First-principles data

MgO (Fm-3m), slip by 1/2[110] on (001), between atomic planes 2.10 Å apart
functional: LDA on r²SCAN geometries
remark: not checked against measurements
unstable stacking fault energy γ_usf with relaxation only normal to the slip plane: 2112 mJ/m²

ZnCl2 adsorbed on a clean amorphous InGaZnO4 surface, coverage 0.86 per nm², intact
functional: r²SCAN+rVV10
remark: one small patch, and a learned potential made the glass
net Bader charge of the adsorbate: 0.03 e
vacuum level shift upon adsorption: -0.05 eV

amorphous InGaZnO_x (In/Ga/Zn molar ratio 1/3/6), Ga atom (neighbours O at 1.82, 1.84 and 1.86 Å; H at 1.67 Å; nearest metal Zn at 2.96 Å; 1.67 Å from the defect) at an O vacancy holding one H (charge -1; as H on metal; the missing O was bonded to 1 In, 1 Ga and 2 Zn; nearest metals Ga at 1.9 Å, Zn at 2.0 Å, Zn at 2.3 Å, In at 2.9 Å and Zn at 3.5 Å)
functional: LAK ΔSCF on r²SCAN geometries
remark: not checked against measurements; a learned potential made the glass; it may ionize in a larger cell; metals trap two of the electrons, and in HSE06 such forms are almost never as stable as charge +1; without the cell's charged background, about 0.2 eV higher per unit of positive charge
ΔEB(Ga 2p) with respect to the pristine-film Ga average: 0.33 eV

wet-etch step in which aqueous F⁻ breaks the Ge-Si bond of the SiGe cluster model Ge(SiH3)2F-SiH3, 3 further explicit waters, etchant at 1 mol/L, an alternative to the lowest path found, associative path
functional: ωB97M-V/C-PCM//B3LYP-D4
remark: this method missed its lab check; rough, as a constrained structure stands in for a saddle; ωB97M-V's barriers for Ge and SiGe are far above those from measured etch rates
ΔG‡ at 25 °C (maximum rise in G from the reactants or any prior minimum): 140.4 kJ mol⁻¹